Calculated properties

Compound & Symmetry & System & Functional & Cleavage energy E$_{cl}$ [J/m²] \\
\hline
monoclinic Ga$_4$TeS$_3$ & No. 8 & ultrathin sheet, 2L & rVV10 & 0.32 \\